Computed values

[RPBE//r2SCAN+rVV10] (11-20) facet of α-AlF3, ligand transfer F* + Al(CH3)3 → CH3* + AlF(CH3)2, which hands CH3 to a top Al atom (originally bonded to 5 F), simulation cell with a 1.39 nm² cross-section parallel to the surface (remark: not checked against measurements): E(most strongly bound state found) − E(separated reactants) = -1.43 eV, ΔE_rxn from the most strongly bound state found to the separated products = 1.21 eV
[BEEF-vdW on rev-vdW-DF2 geometries] bare Cu(100) substrate, ordered monolayer of C6H6O (R-OH → RO* + ½ H2, R = phenyl) (remark: this kind of calculation missed its lab check): optimal packing density among 3.94, 4.51 and 5.26 (lowest energy per molecule) = 4.51 molecules/nm²
[rev-vdW-DF2] CH4 on Si/Ti-terminated Ti5Si3(0001) (remark: the program warned about an electronic state): zero-point energy change on adsorption (ΔZPE) = 0.03 eV, total net Bader charge summed over the adsorbate atoms = -0.05 e, ΔΦ (after minus before adsorption) at one adsorbate per 1.44 nm² = -0.24 eV, maximum harmonic vibrational wavenumber of the adsorbate = 3072 1/cm
[HSE06] YAG (Al5O12Y3) (No. 230), Nb_Al, Wyckoff 16a site with 6 O neighbours, mean distance 1.92 Å, chemical potentials set to the elemental phases (remark: a hybrid suits this metal reservoir poorly; not checked against measurements): formation energy at the VBM for charge state -2 = 15.33 eV
[LAK ΔSCF on r2SCAN geometries] amorphous In2O3, In atom (neighbours O at 2.14, 2.20, 2.20, 2.34 and 2.41 Å; H at 1.79 Å; nearest metal In at 3.18 Å; 1.79 Å from the defect) at an O vacancy holding two H (charge 0; as two H on metals; the missing O was bonded to 3 In; nearest metals In at 2.2 Å, In at 2.3 Å, In at 2.4 Å, In at 3.2 Å and In at 3.2 Å) (remark: not checked against measurements; a learned potential made the glass): ΔEB(In 3d) with respect to the pristine-film In average = 0.09 eV
[TASK] interstitial hydrogen near the interface between amorphous ZrO2 and the underlying amorphous Al2O3, 0.3 Å inside a-Al2O3 from interface 2, coordinated by 1 O (q = +1) or 2 Zr (q = -1) (remark: one site in one model; shallow levels aren't counted): thermodynamically stable charge state with EF at the valence band maximum of amorphous ZrO2 = 1 e, stable charge q with the Fermi energy at the amorphous ZrO2 conduction-band edge = -1 e
[CCSD(T)//ωB97X-D3(BJ)] Si(CH3)2(OH)2 + H2O → Si(CH3)(OH)3 + CH4 (gas-phase protonolysis) (remark: the same calculation in ωB97M-V missed its lab check on activation energies): activation enthalpy at 298 K relative to the separated reactants on the singlet surface = 171.9 kJ mol⁻¹
[PBE0-D3(BJ)//ωB97X-D3(BJ)] Ti(NH2)3Br + NH3 → Ti(NH2)4 + HBr (gas-phase protonolysis) (remark: the same calculation in ωB97M-V missed its lab check on transition metals' reaction enthalpies): ΔrH(298 K) = 106.9 kJ mol⁻¹
[r2SCAN + T-matrix and Boltzmann transport] wurtzite AlN (P63mc), Pd on Al's site, charge -3, no free-carrier scattering, 1e20 defects/cm³, averaged over directions (remark: this method missed its lab check on dopants that give free carriers): LTC at 300 K with the defect modelled solely by its mass difference ΔM = 149 W/m·K
[r²SCAN] amorphous mixed oxide of indium, gallium and zinc in the atomic proportions 1:3:2, O atom (bonded to 2 Ga and 1 Zn; to 2 Ga and 2 Zn without the defect; 2.10 Å from the defect) at an O vacancy (charge 0; the missing O was bonded to 2 Ga and 2 Zn; nearest metals Zn at 1.5 Å, Ga at 1.5 Å, Zn at 2.3 Å, Ga at 2.3 Å and Ga at 3.5 Å) (remark: not checked against measurements; a learned potential made the glass; with the core hole its sign may differ): initial-state ΔBE(O 1s) vs. the O mean in the defect-free film = 0.52 eV, O 1s BE shift (initial state only, same atom, defective minus pristine) = 0.29 eV
[PBEsol] Ir(111) with a (2×2) O adlayer at quarter-monolayer coverage in fcc hollows, band of the bend of CH bonded to two C and Ru (mixed with the C-C stretch of CH bonded to two C and Ru; the 2nd highest in wavenumber of 7 such; one mode per cell) at the reacting site after the step RuCp2 → C10H9Ru* + H* (RuCp2 dissociates at a C-H bond of a ring), cell covering 1.0 square nanometres (remark: such values missed their lab check in r2SCAN+rVV10; the product may have lower forms): harmonic frequency ω = 1274 1/cm
[r²SCAN] zinc-blende AsGa, nearest-neighbor Sc_Ga–V_Ga pair, at the global minimum of its migration energy profile (remark: a rival form or path lies close; this method missed its lab check): lowest principal elastic dipole moment at charge -3 and EF = Ev (positive sign: defect expands the lattice) = -2.4 eV, median eigenvalue of Pij for q = -3 and EF = Ev (positive = lattice expansion) = -0.6 eV, highest elastic dipole principal value for the defect with charge -3, Fermi level at the top of the valence band (expansion positive) = -0.3 eV
[HSE06] zircon-type HfO4Si, As_i, μi = μi(pure element) for every species (remark: a lower state may be missing; not checked against measurements): defect formation energy E^f for a mid-gap Fermi level = 8.33 eV, stable charge state q at midgap EF = 3 e, formation energy at the VBM for charge state +3 = -2.54 eV, formation energy at the VBM for charge state +1 = 4.82 eV, formation energy at the VBM for charge state -1 = 13.12 eV, formation energy at the VBM for charge state -3 = 23.33 eV
[rev-vdW-DF2//r2SCAN+rVV10] (110) surface of niobium carrying 3.3 F per nm² on the terrace, etch step *NbF + *F → NbF2(g) (the Nb is an adatom, and takes F from the terrace), simulation cell with a 1.23 nm² cross-section parallel to the surface (remark: not checked against measurements; a higher saddle may lie on the way; the open-shell product is less sure): overall barrier height with desorption, max(Ej − Ei) for state j after state i = 4.52 eV
[r2SCAN on HSE06 geometries] HfZrO4 (Pc), Ga on Hf's site next to interstitial H, polar orthorhombic phase, Hf and Zr in alternate (001) planes, charge +1, spin 1/2, about C1 symmetry (remark: a lower, rearranged state exists): total spin-up minus spin-down population of the Ga atoms = 0.00 electrons, total spin-up minus spin-down population of the H atoms = 0.00 electrons, total spin-up minus spin-down population of the Hf atoms = -0.02 electrons, total spin-up minus spin-down population of the O atoms = 1.03 electrons, total spin-up minus spin-down population of the Zr atoms = -0.01 electrons
[r²SCAN] diffusion of the interstitial Al along the Σ3 (111)[1-10] symmetric tilt grain boundary in rock-salt TiN (remark: not checked against measurements): activation energy for migration along [1-10] = 1.73 eV, activation energy for migration along [11-2] = 1.73 eV, lowest-direction migration energy relative to bulk = -0.16 eV, migration barrier in the easiest direction minus the bulk's, plus the segregation energy = -0.38 eV
[ωB97M-V/SMD//B3LYP-D4] F⁻-induced Si–Ge bond scission in the SiGe model cluster Si(OH)F2-GeH3 in water, plus 3 explicit H2O, etchant conc. 1 M, proceeding associatively (remark: this method missed its lab check): electronic energy of the third intermediate relative to the separated reactants, with the bond broken and a new group on the center = -24.6 kJ mol⁻¹, electronic energy of the fourth transition state (hydrogen transfer) relative to the isolated reactants = -19.0 kJ mol⁻¹, electronic energy of the post-reactive complex measured from the reactants at infinite separation = -177.4 kJ mol⁻¹
[B2GP-PLYP-D3(BJ)//ωB97X-D3(BJ)] gas-phase dissociative electron attachment e⁻ + W(CO)5(thf) → W(CO)4(thf)⁻ + CO, thf: tetrahydrofuran (remark: not checked against measurements): 0 K thermochemical threshold energy = 0.67 eV
[rev-vdW-DF2] gaseous Fe(C9H10BN6)2 (C9H10BN6 has SMILES c1cnn([BH-](n2cccn2)n2cccn2)c1), from the P21/c structure with 4 formula units per primitive unit cell: permanent electric dipole moment (μ) = 0.00 D, average Fe–N bond length = 1.938 angstrom
[HSE06 ΔSCF on r2SCAN geometries] wurtzite OZn, nearest-neighbor Ag_Zn–In_Zn pair, charge 0, atom: Ag with 4 O at 2.25 to 2.37 Å, part of the defect (remark: such values missed their lab check, which had only other elements): Ag 3d XPS chemical shift vs. Ag on the Zn site (q = -1) = 0.51 eV
[LAK on r2SCAN geometries] amorphous mixed oxide of indium, gallium and zinc in the atomic proportions 3:1:1, In atom (with a share of the trapped electrons; neighbours O at 2.15, 2.15, 2.21, 2.26 and 2.29 Å; nearest metal Ga at 3.02 Å; 2.08 Å from the defect) at an O vacancy (charge 0; the missing O was bonded to 4 In; nearest metals In at 1.8 Å, In at 2.1 Å, In at 2.4 Å, In at 2.6 Å and In at 3.8 Å) (remark: such values missed their lab check, which had only other elements; a learned potential made the glass): ¹¹⁵In quadrupolar coupling constant C_Q = 105 MHz, η (EFG) = 0.36
[r2SCAN+rVV10] Si30C10O55H30 supercell representing OSG (SiCOH) with 1 terminal methyl per 3 Si, reaction Si-O + HBr → Si-Br + H-O of one molecule with one Si-O bond, at a typical Si–O–Si linkage of 138°, breaking bond 1.61 Å, target Si bonded to 4 O, leaving O to 2 Si (remark: this method missed its lab check on reaction energies; the glass is a bond-switching model): ΔE_rxn (vs. free molecule + empty glass, negative = favourable) = 1.27 eV
[RPBE on r2SCAN geometries] RuSi (No. 221), Cd diffusing by the vacancy mechanism, on the Ru sublattice, in a pair with one Ru vacancy (remark: the same calculation in r2SCAN missed its lab check; may not be converged with the cell's size): extrinsic diffusion activation energy (fixed vacancy concentration) = 2.99 eV
[ωB97X-D3(BJ)] the gas-phase abstraction Ni(acac)2 + NH2 → Ni(CH3C(O)CHC(CH2)O)(acac) + NH3, acac: acetylacetonate (remark: a ground state's spin is unsure): Hirshfeld charge q(Ni) in the first product = 0.42 e